Simulation summary

We ran GGA-PBEsol on the open [11-2] step on the (111) surface of cobalt (Co) (Fm-3m) (unreconstructed, one layer high, from the vicinal (132) surface with terraces 4.9 Å wide, for the Co atom with 11 neighbours within 2.94 Å) and found that its outward relaxation perpendicular to the vicinal surface relative to the bulk-terminated position is 0.05 Å, its average bond length change relative to bulk is -0.3 %, its centre of gravity of the occupied d states referenced to the Fermi energy is -2.26 eV and its atomic magnetic moment is 1.64 Bohr magnetons.
We ran GGA-PBEsol on a kink in a ledge lying along [1-11] on the (110) surface plane of ruthenium aluminide (RuAl) (Pm-3m) (unreconstructed, from the vicinal (10 7 -2) surface with kinks 12.0 Å apart and terraces 8.9 Å wide, the sort of kink that has 0.5 more Al atoms than the crystal and its terraces would have, mean over the Ru atoms with 10 neighbours within 3.09 Å) and found that its outward relaxation perpendicular to the vicinal surface relative to the bulk-terminated position is -0.04 Å, its average bond length change relative to bulk is -0.6 % and its centre of gravity of the occupied d states referenced to the Fermi energy is -1.86 eV.
We ran r²SCAN on the (01-12) surface of Ni2Al3 (P-3m1) (D513 structure, 15.9 Å slab, relaxed in the 1×1 cell, cut between atomic planes 1.83 Å apart, with Ni and Al outermost on both sides, for the Ni atom 0.31 Å below the outermost atom) (remark: the indices depend on the axes' setting, which may be turned 180° about c from the usual one) and found that its z − z_bulk (z along the outward surface normal) is -0.06 Å, its lateral displacement relative to the bulk-terminated position is 0.00 Å, its Bader charge is -2.07 e and its shortest nickel-aluminum distance is 2.354 Å.
We ran r²SCAN on the (101) facet of silica (SiO2) (P41212) (α-cristobalite structure, 16.1 Å slab, relaxed in the 1×1 cell, cut between atomic planes 0.43 Å apart, with O outermost on both sides, for the outermost O atom) (remark: may depend on the slab's thickness; the slab may have begun to change phase, so it may depend on the thickness; the clean faces are a reconstruction, which may need heat to form) and found that its z − z_bulk (z along the outward surface normal) is -0.45 Å, its lateral displacement relative to the bulk-terminated position is 1.30 Å, its Bader charge is -1.60 e and its shortest oxygen-silicon distance is 1.668 Å.
When the (10-10) surface of Pd2Si (P-62m) (Fe2P-type structure, 16.8 Å slab, relaxed in the 1×1 cell, cut between atomic planes 1.49 Å apart, with Pd and Si outermost on one side and Pd on the other, on the side cut with Pd outermost, for the Pd atom 0.33 Å below the outermost atom) is calculated with r²SCAN (remark: may depend on the slab's thickness; the slab may have begun to change phase, so it may depend on the thickness), the z − z_bulk (z along the outward surface normal) is -0.64 Å, the lateral displacement relative to the bulk-terminated position is 0.30 Å, the Bader charge is -0.51 e and the shortest palladium-silicon distance is 2.38 Å.
When the Pd2Al3(10-10) surface (P-3m1) (D513 structure, 18.2 Å slab, relaxed in the 1×1 cell, cut between atomic planes 1.22 Å apart, with Al outermost on one side and Pd and Al on the other, on the side cut with Pd and Al outermost, for the outermost Pd atom) is calculated with r²SCAN, the z − z_bulk (z along the outward surface normal) is -0.17 Å, the lateral displacement relative to the bulk-terminated position is 0.00 Å, the Bader charge is -1.92 e and the shortest palladium-aluminum distance is 2.43 Å.
We ran GGA-PBEsol on a kink in the step along [1-11] on the (110) surface of NiAl (Pm-3m) (unreconstructed, from the vicinal (6 5 -2) surface with kinks 8.3 Å apart and terraces 7.7 Å wide, the sort of kink that has 0.5 fewer Al atoms than the crystal and its terraces would have, for the Al atom with 8 neighbours within 2.98 Å) and found that its outward relaxation perpendicular to the vicinal surface relative to the bulk-terminated position is -0.06 Å and its average bond length change relative to bulk is -1.0 %.
When the (100) facet of rhodium silicide (RhSi) (P213) (B20 structure, 18.7 Å slab, relaxed in the 1×1 cell, cut between atomic planes 1.43 Å apart, with Rh and Si outermost on both sides, for the Si atom 0.05 Å below the outermost atom) is calculated with r²SCAN, the z − z_bulk (z along the outward surface normal) is -0.15 Å, the lateral displacement relative to the bulk-terminated position is 0.09 Å, the Bader charge is 0.72 e and the shortest silicon-rhodium distance is 2.398 Å.